Calculated properties

crystal  symmetry  case  theory  remark  result
Sb8Te9  R-3m  holes  HSE06 + spin-orbit coupling  -  maximum PF/τ at 300 K 4.5 ×10¹⁰ W/(m K² s); maximum PF/τ at 600 K 9.0 ×10¹⁰ W/(m K² s)
Zn8Au6Sc  R-3, no. 148  -  r²SCAN  -  magnitude of e²qQ/h at the Au site 186 MHz; max. NQR freq. (Au) 96.6 MHz
CrCoRb2S4  Fddd, no. 70  -  HSE06  -  computed minimum direct energy gap 0.94 eV
PuIr3B2  P6/mmm  -  r²SCAN  -  Vzz at the Ir nucleus -4.27 ×10²¹ V/m²; η of the EFG at Ir 0.70; magnitude of e²qQ/h at the Ir site 84.2 MHz; max. NQR freq. (Ir) 45.5 MHz; Vzz at the B nucleus 0.21 ×10²¹ V/m²
Au6TiSc5  Immm, no. 71  -  r2SCAN + spin-orbit coupling  -  local orbital moment on Ti for spin quantisation along the c axis -0.022 Bohr magnetons; m_orb(Ti) for M ∥ a -0.017 Bohr magnetons
Cs2OsBr2F4  Fmmm  189Os Mössbauer spectrum  r2SCAN+rVV10  -  quadrupole coupling eQV_zz at the Os site 20.23 mm/s; Vzz at the Os nucleus 28.4 ×10²¹ V/m²; η of the EFG at Os 0.29
rock salt CdO  -  Cd self-interstitial, in the growth that favours it most  r2SCAN with HSE06 band edges  further charges may be stable  defect formation energy at mid-gap 1.40 eV
WLaSr2N4  Pmn21, no. 31  -  r²SCAN  -  occupation n_5d per La atom 1.6; normalized first moment of the occupied La 5d projected density of states about the VBM -3.84 eV; occupation n_4f per La atom 0.2; normalized first moment of the occupied La 4f projected density of states about the VBM -3.16 eV; occupation n_5d per W atom 3.5; normalized first moment of the occupied W 5d projected density of states about the VBM -5.29 eV
IrRh2Ni  P4mm, no. 99  193Ir Mössbauer spectrum  r²SCAN  -  iridium quadrupole splitting Δ 0.74 mm/s; Vzz at the Ir nucleus 4.78 ×10²¹ V/m²; η of the EFG at Ir 0.00
Bi2Sr5Sb2  Cmce, no. 64  -  r2SCAN+rVV10  -  density of states at the Fermi level with spin-orbit coupling 0.16 per eV per atom
I-42d CuGaS2(110) on Fd-3m Si(110)  -  -  r2SCAN+rVV10  -  interfacial dipole shift -0.14 eV
In4Te3  Pnnm, no. 58  neutral Te vacancy defect, site 4g at 0.36 0.78 0, Te-rich  r2SCAN+rVV10  -  unrelaxed defect formation energy 2.74 eV
Hf(CN2)2  Pbcn  at 300 K  r²SCAN  -  median free path ℓ of the phonons that carry heat 21 nm; median relaxation time of heat-carrying phonons 7.7 ps
Pa2CHTe2  Ibam, no. 72  -  HSE06  -  computed bandgap energy 0.4 eV
ZnFe2Cr  Cmmm, no. 65  -  r2SCAN + spin-orbit coupling  -  magneto-crystalline anisotropy energy density K_MCA 0.068 MJ/m³; magnetocrystalline anisotropy energy 0.010 meV per magnetic atom; anisotropy field Ba 0.15 T; κ (magnetic hardness) 0.26; theoretical maximum energy product 117 kJ/m³
NbMnCoPt  Pmmm  -  r²SCAN  -  η of the EFG at Nb 0.72; η of the EFG at Mn 0.33
I-42d CdGeAs2(100) on Pnnm FeSe2(101)  -  -  r2SCAN+rVV10 with HSE06 band edges  -  valence band offset (CdGeAs2 relative to FeSe2) 0.42 eV; conduction band offset (CdGeAs2 relative to FeSe2) -0.69 eV
Co2TaSc2  Immm, no. 71  -  r2SCAN + spin-orbit coupling  -  magneto-crystalline anisotropy energy density K_MCA 0.34 MJ/m³; magnetocrystalline anisotropy energy 0.090 meV per magnetic atom
ErPa4O10  I4/m  -  r²SCAN  -  formation energy per atom including spin-orbit coupling -3.946 eV per atom; density of states at the Fermi level with spin-orbit coupling 0.62 per eV per atom
Pt3Ir  R-3m, no. 166  193Ir Mössbauer spectrum  r²SCAN  -  iridium quadrupole splitting Δ 0.27 mm/s; Vzz at the Ir nucleus 1.73 ×10²¹ V/m²; η of the EFG at Ir 0.00
Fe2CaAsP  I4mm, no. 107  -  r²SCAN  -  TN 284 K
Ca2RuCu3Ge4  P-4m2  -  r²SCAN  -  C11 141 GPa; C12 52.8 GPa; C44 46.5 GPa
BaSnS2  Pm  -  r2SCAN+rVV10  -  root-mean-square displacement of Ba along one axis at 0 K 0.040 angstrom; root-mean-square displacement of Sn along one axis at 0 K 0.043 angstrom; root-mean-square displacement of S along one axis at 0 K 0.057 angstrom
In7Te  Fm-3m, no. 225  -  r²SCAN  -  energy above the ground-state hull 113 meV/atom